Calculated properties

WRh3 [Pmmn], (100) face, 4.3 Å film | HSE06 (remark: doubtful: it includes the strain energy of another functional's geometry) | surface energy 2.61 J/m²
UMoC2 [Pnma] | SCAN+rVV10 | calculated band gap 0.00 eV
Janus SnSSe [P3m1] | rev-vdW-DF2 | volume 24.6 Å³ per atom
Ta6W5Mo [Immm], neutral vacant tantalum site (Va_Ta) (next to 2 Mo and 6 W), 24-atom cell, from the pure elements | r2SCAN | defect formation energy 5.16 eV